{"formula": "TlAg₂NaSe₂(112̄0) surface", "sg": "P3̄m1, trigonal", "case": "11.1 Å slab", "xc": "MS1", "remark": "doubtful: it includes the strain energy of another functional's geometry", "surface energy per unit area [J/m2]": 0.29}
{"formula": "RhKTe₂(101̄0) surface", "sg": "P3̄m1, trigonal", "case": "17.7 Å slab", "xc": "PET-OMAD-S (machine-learned potential)", "surface energy per unit area [J/m2]": 0.45}
{"formula": "InCuAu₃(001) surface", "sg": "P2₁/c, monoclinic", "case": "12.5 Å slab", "xc": "DFT-PBEsol", "surface energy per unit area [J/m2]": 1.06}
{"formula": "Co3Ag3Cu", "sg": "R3m", "case": "(11-20) surface, 4.0 Å film", "xc": "DFT-PBEsol", "surface energy per unit area [J/m2]": 1.60}
{"formula": "Ac₂SrS₂H₄(100) surface", "sg": "I4/mmm, tetragonal", "case": "8.3 Å slab", "xc": "r2SCAN+SOC", "surface energy per unit area [J/m2]": 0.87}
{"formula": "Al₅Co₄Ir(110) surface", "sg": "P4/mmm, tetragonal", "case": "8.1 Å slab", "xc": "PET-OMat-S (machine-learned potential)", "surface energy per unit area [J/m2]": 2.03}
{"formula": "MoTaZr₂C₄(112̄0) surface", "sg": "R3m, rhombohedral", "case": "8.0 Å slab", "xc": "optB88-vdW", "remark": "doubtful: it includes the strain energy of another functional's geometry", "surface energy per unit area [J/m2]": 3.15}
{"formula": "Cu₂NiPd₃(110) surface", "sg": "P4/mmm, tetragonal", "case": "6.2 Å slab", "xc": "PET-OMat-S (machine-learned potential)", "surface energy per unit area [J/m2]": 1.49}
{"formula": "Ti2InN", "sg": "R-3m", "case": "(11-20) surface, 7.7 Å film", "xc": "DFT (LDA)", "remark": "doubtful: it includes the strain energy of another functional's geometry", "surface energy per unit area [J/m2]": 2.18}
{"formula": "Zn₂SrF₆(112̄0) surface", "sg": "P3̄1m, trigonal", "case": "10.6 Å slab", "xc": "DFT-r2SCAN", "surface energy per unit area [J/m2]": 0.63}
{"formula": "Pd₃Ti₃Ge₂Si(101̄0) surface", "sg": "P6̄2m, hexagonal", "case": "11.3 Å slab", "xc": "SevenNet-l3i5 (machine-learned potential)", "surface energy per unit area [J/m2]": 1.59}
{"formula": "B2 TlLi(110) surface", "case": "21.7 Å slab", "xc": "DFT (LDA)", "remark": "doubtful: it includes the strain energy of another functional's geometry", "surface energy per unit area [J/m2]": 0.59}
{"formula": "ZnPt₄Sc₅(101) surface", "sg": "P4/mmm, tetragonal", "case": "13.0 Å slab", "xc": "PET-OMat-S (machine-learned potential)", "surface energy per unit area [J/m2]": 1.57}
{"formula": "GaZnAg₂Sc₄(112̄0) surface", "sg": "R3̄m, rhombohedral", "case": "9.5 Å slab", "xc": "SOGGA", "remark": "doubtful: it includes the strain energy of another functional's geometry", "surface energy per unit area [J/m2]": 1.42}
{"formula": "Co2PtNi2", "sg": "I4/mmm", "case": "(110) surface, 5.5 Å film", "xc": "DFT-HSE06", "remark": "doubtful: it includes the strain energy of another functional's geometry", "surface energy per unit area [J/m2]": 1.34}
{"formula": "NaBGeO₄(100) surface", "sg": "I4̄, tetragonal", "case": "4.8 Å slab", "xc": "LAK", "remark": "doubtful: it includes the strain energy of another functional's geometry", "surface energy per unit area [J/m2]": 0.63}